Simulation summary

formula & symmetry & theory & calculated density [g/cm^3] & energy relative to competing phases [meV atom⁻¹] & crystal binding energy relative to isolated atoms [eV/atom] & N(E$_F$) [per eV per atom] \\
\hline
Nb$_4$P$_3$N & P6$_3$/mmc & r2SCAN+rVV10 & 6.82 & 89 & 6.42 & 0.26 \\